When MgTaRu2 (space group Fm-3m, no. 225) (compare: structure) is calculated with LDA against the same structure relaxed again, the LDA energy above the lower-energy polymorph in the trial report is 4 meV per atom.

When LaZnGa (space group P63/mmc, no. 194) (compare: structure) is calculated with LDA against the same structure relaxed again, the LDA energy above the lower-energy polymorph in the trial report is 27 meV per atom.